| formula | system | method | remark | result |
|---|---|---|---|---|
| GeS2 (amorphous) | reaction Ge-S + H2S → Ge-SH + H-S of one molecule with one Ge-S bond, one site chosen for a low-lying TS, d(Ge–S) = 2.14 Å, ∠Ge–S–Ge = 100°, 3 S on the attacked Ge, 2 Ge on the leaving S | PBE0-D3(BJ) on r²SCAN+rVV10 geometries | the same calculation in r2SCAN+rVV10 missed its lab check on reaction energies; a learned potential made the glass; the attacked bond doesn't fully break | net reaction energy E_rxn (reference: molecule in vacuum and empty glass matrix, negative values favorable) -1.02 eV |
| a-Si3N4 with 4.3 NH2/nm² and 4.3 NH/nm² | etch step (*N)2(*NH)Si(NH2) + HF(g) + NH3(g) → (*N)(*NH)SiF(NH2) + *NH + NH3(g) (HF breaking the Si-N back bond (to *N), with NH3 as the proton's relay), scission of the 1.81 Å bond at the Si with starting Si-N bonds of 1.71, 1.71, 1.81 and 1.85 Å, in-plane cell area 1.16 nm² | r²SCAN+rVV10 | not checked against measurements; its edge-sharing tetrahedra may be unusually reactive; one patch of a glass that a learned potential made; one site of one small amorphous model; the surface is metastable, as it has a lower form | energy of reaction for infinitely separated reactants and products -0.05 eV; E(adsorbed products) − E(separated reactants) -0.62 eV |
| elementary step cyclo[C(CHCH3)CHCHCHCH]_ads → cyclo[C(CHCH2)CHCHCHCH]_ads + H_ads at the Al-terminated NiAl(100) surface | - | r²SCAN+rVV10//rev-vdW-DF2 | not checked against measurements | reaction energy at infinite separation of the adsorbed species -0.42 eV |
| reaction Al(C2H5)(EtCp)* → Al(C2H5)* + (EtCp)* on Al/Ru-terminated RuAl(110) | - | RPBE//rev-vdW-DF2 | this method puts whole depositions too far uphill; an adsorbate's ring lies on the surface, and has nearly left its metal | reaction energy at infinite separation of the adsorbed species -0.57 eV |
| CH3CH2I* → CH2CH2I* + H* on Rh(111) precovered with 3.0 CH2CHCH2/nm² | periodic surface cell of 1.01 square nanometres | RPBE//rev-vdW-DF2 | not checked against measurements; the layer rearranges into a higher form than its reference, and a lower one may exist; an adsorbed state may be short-lived | reaction energy at infinite separation of the adsorbed species 1.08 eV |
| reaction NH3* → NH2* + H* on Ir(211) precovered with 1.6 hfac per nm² | 1.82 nm² cell, hfac: hexafluoroacetylacetonate | rev-vdW-DF2 | not checked against measurements | reaction energy at infinite separation of the adsorbed species -0.30 eV |
| Si4O5N2 (amorphous) | reaction Si-O + HBr → Si-Br + H-O of one molecule with one Si-O bond, one typical bond, r = 1.61 Å, θ(Si–O–Si) = 149°, nearest neighbors of attacked Si: 3 O and 1 N, of leaving O: 2 Si | rev-vdW-DF2 on r²SCAN+rVV10 geometries | the same calculation in r2SCAN+rVV10 missed its lab check on reaction energies; a learned potential made the glass; the attacked bond doesn't fully break | net reaction energy E_rxn (reference: molecule in vacuum and empty glass matrix, negative values favorable) 1.85 eV |
| reaction Ta((CH3)3CN)(N(CH3)2)2(NH2)* → Ta((CH3)3CN)(HN(CH3)2)(N(CH3)2)(NH)* on N-terminated ε-TaN(10-11) | - | optB88-vdW//rev-vdW-DF2 | this method puts whole depositions too far uphill | reaction energy at infinite separation of the adsorbed species 0.09 eV |
| adsorbed Al(CH3)I2 → adsorbed Al(CH3)I + adsorbed I on θ-CuAl2(101) with Al/Cu termination | - | r²SCAN+rVV10//rev-vdW-DF2 | this method puts whole depositions too far uphill | reaction energy at infinite separation of the adsorbed species -0.25 eV |
| the reaction Hf(NH3)Br4* → HfBr4* + NH3* on Hf/N-terminated HfN(100) | - | optB88-vdW//rev-vdW-DF2 | this method puts whole depositions too far uphill | reaction energy at infinite separation of the adsorbed species 0.04 eV |
| elementary step SiH2I2* → I* + SiH2I* on an Si-terminated MnP-type RhSi(011) slab (lattice setting b < a < c) carrying 12.6 preadsorbed Si per nm² | periodic surface cell of 1.58 square nanometres | optB88-vdW//rev-vdW-DF2 | not checked against measurements; the search may have missed a lower arrangement of the layer | reaction energy at infinite separation of the adsorbed species -0.97 eV |
| amorphous HfSiO4 | reaction Si-O + HBr → Si-Br + H-O of one molecule with one Si-O bond, lowest found in a search over such bonds | rev-vdW-DF2 on r²SCAN+rVV10 geometries | the same calculation in r2SCAN+rVV10 missed its lab check on reaction energies; a learned potential made the glass; the search is unsure in glasses with a metal; the attacked bond doesn't fully break | net reaction energy E_rxn (reference: molecule in vacuum and empty glass matrix, negative values favorable) -0.31 eV |
| step HCOOH* + I* → HCOO* + HI* on Mo(110) with a preadsorbed I coverage of 5.3 nm⁻² | periodic surface cell of 1.12 square nanometres | RPBE//rev-vdW-DF2 | not checked against measurements; the layer rearranges into a higher form than its reference, and a lower one may exist | reaction energy at infinite separation of the adsorbed species 0.39 eV |
| Co(tmeda)Cl2* + Zn* → Co(tmeda)Cl* + ZnCl* on Co(0001) | tmeda: tetramethylethylenediamine | rev-vdW-DF2 | this method puts whole depositions too far uphill; a bond is so stretched that an adsorbate may be little more than its pieces; a pose with a barely broken bond is lower | reaction energy at infinite separation of the adsorbed species 0.25 eV |
| surface reaction SiH3Cl* → SiH2Cl* + H* on the (111) face of NiSi with mixed Ni–Si termination and 1.9 preadsorbed OCH(CH3)CH2N(CH3)2 per nm² | 1.54 nm² cell, dmap: 1-dimethylamino-2-propoxide | r²SCAN+rVV10//rev-vdW-DF2 | not checked against measurements; the layer rearranges into a lower form than its reference; the layer has a lower arrangement that the search missed | reaction energy at infinite separation of the adsorbed species -0.92 eV |
| clean monoclinic ZrO2(-111) surface | ligand transfer O* + BBr3 → O-BBr2* + Br*, which hands Br to a top Zr atom (originally bonded to 6 O), in-plane supercell area: 1.33 nm2 | rev-vdW-DF2//r²SCAN+rVV10 | not checked against measurements; the ligand ends on another atom | ΔE from the separated reactants to the product -2.95 eV |